Simulation summary

At the PBEsol on HSE06 geometries level, interstitial oxygen (Oᵢ) in m-ZrO₂ (charge -1, spin 1/2, about C1 symmetry, nucleus: Zr with 8 O at 2.08 to 2.33 Å, 2.11 Å from the atom with the most spin) (remark: this charge is never the stable one; the isotropic part lacks core polarization) shows an axial ⁹¹Zr hyperfine coupling b (A∥ = a + 2b) of 0.30 MHz.